Calculated properties

| Compound | Symmetry | Case | Functional | Remark | Lowest optical phonon at the zone centre (negative if imaginary) [cm⁻¹] |
|---|---|---|---|---|---|
| orthorhombic VClBr$_{3}$ | #31 | P = 1 GPa | r²SCAN+D3(BJ) | - | -286.7 |
| alpha-GeS | - | +0.8% [001] uniaxial strain | LDA | doubtful: it relaxed to a cell whose proportions differ from the given one's by over 8% | 55.06 |